Simulation summary

MACE-MPA-0 (machine-learned potential) gives Ba6SnGeO2 [Fm-3m, #225] a formation energy from the elements of -1.38 eV per atom.

HSE06+D3(BJ) predicts that TcCl3 [R-3m] (remark: doubtful: it includes the strain energy of another functional's geometry) has a formation energy from the elements of -0.80 eV per atom.

r²SCAN+D3(BJ) predicts that Sb4P2TeS3 [Cm, #8] has a formation energy from the elements of -0.17 eV per atom.

DFT (r2SCAN) gives Ba2Pt6AlP [R-3m] a formation energy from the elements of -0.92 eV per atom.

optPBE-vdW predicts that InAl3AsSb3 [Cm] (remark: doubtful: it includes the strain energy of another functional's geometry) has a formation energy from the elements of -0.23 eV per atom.

optB88-vdW predicts that Sc2HfIr2 [P-3m1] (remark: doubtful: it includes the strain energy of another functional's geometry) has a formation energy from the elements of -0.93 eV per atom.

SCAN+rVV10 predicts that BaCa3La2Nb2O12 [Pm] (remark: doubtful: it includes the strain energy of another functional's geometry) has a formation energy from the elements of -3.38 eV per atom.

MS-PBEl gives Al3GaSe2S2Te2 [P1, #1] (remark: doubtful: it includes the strain energy of another functional's geometry) a formation energy from the elements of -0.76 eV per atom.

DFT (PBEsol) predicts that Mg10Ag12CdPb [C2/m] has a formation energy from the elements of -0.21 eV per atom.

hybrid DFT (HSE06) predicts that InBiSe2 [R3m] has a formation energy from the elements of -0.37 eV per atom.

OFR2 gives Ca3WN3 [P6_3/m, #176] (remark: doubtful: it includes the strain energy of another functional's geometry) a formation energy from the elements of -1.00 eV per atom.

rVV10 gives TiSn3S5Se3 [Pm] a formation energy from the elements of -0.61 eV per atom.

PBEsol+D3(BJ) predicts that Cd4Zn4Te3S5 [Cm, #8] (remark: doubtful: it includes the strain energy of another functional's geometry) has a formation energy from the elements of -0.49 eV per atom.

hybrid DFT (HSE06) predicts that Y2Pt6P [C2/m, #12] has a formation energy from the elements of -1.15 eV per atom.

SevenNet-l3i5 (machine-learned potential) predicts that NaAgF2 [C2/m, #12] has a formation energy from the elements of -1.90 eV per atom.

hybrid DFT (HSE06) predicts that Na5AuBr2Cl2 [C2/m] has a formation energy from the elements of -1.46 eV per atom.

DFT (PBEsol) gives Ba2CaTaO6 [C2/m] a formation energy from the elements of -2.91 eV per atom.

DFT (LDA) predicts that Pb4S3Se [P2_1/m, #11] (remark: doubtful: it includes the strain energy of another functional's geometry) has a formation energy from the elements of -0.57 eV per atom.

DFT (PBEsol) predicts that SnGe4Si [Cm, #8] has a formation energy from the elements of 0.04 eV per atom.

DFT (LDA) gives CaCd2SbBr3 [P4/mmm] a formation energy from the elements of -1.07 eV per atom.

hybrid DFT (HSE06) gives CdSbTe2Cl [C2/m, #12] a formation energy from the elements of -0.48 eV per atom.

hybrid DFT (HSE06) predicts that MgLa2Zn4Si3 [P-4m2] has a formation energy from the elements of -0.45 eV per atom.

hybrid DFT (HSE06) predicts that Ba4CuAu2Zn [Cm] has a formation energy from the elements of -0.39 eV per atom.

BEEF-vdW predicts that Ba5Se4Te [Immm, #71] (remark: doubtful: it includes the strain energy of another functional's geometry) has a formation energy from the elements of -2.08 eV per atom.

DFT (LDA) predicts that Ca5Mg4Y [P4/mmm, #123] (remark: doubtful: it includes the strain energy of another functional's geometry) has a formation energy from the elements of -0.01 eV per atom.

PET-MAD-S 1.6+D3(BJ) (machine-learned potential) predicts that Br2ICl [C2/m, #12] has a formation energy from the elements of -0.34 eV per atom.

PET-OMat-S (machine-learned potential) predicts that SrRhGe3 [I4mm, #107] has a formation energy from the elements of -0.58 eV per atom.

DFT (r2SCAN) gives Ba2SrO3 [Fddd, #70] a formation energy from the elements of -2.81 eV per atom.

OFR2 predicts that Ag8P [I4/mmm] (remark: doubtful: it includes the strain energy of another functional's geometry) has a formation energy from the elements of 0.08 eV per atom.

DFT (r2SCAN) gives LaCuS2 [P3m1, #156] a formation energy from the elements of -1.59 eV per atom.

PET-OMat-S (machine-learned potential) predicts that orthorhombic RuB2 has a formation energy from the elements of -0.27 eV per atom.

DFT (r2SCAN) gives AgPd3Zn2Si4 [C2, #5] a formation energy from the elements of -0.20 eV per atom.